[r²SCAN] monoclinic MgCuAu3 (C2/c): nearest neighbours (Cu–Au) = 2.71 Å, nearest neighbours (Mg–Au) = 2.75 Å
[r2SCAN+U] orthorhombic Cs2Pu2F7 (Cmmm): nearest neighbours (Pu–F) = 2.42 Å, nearest neighbours (Cs–F) = 2.87 Å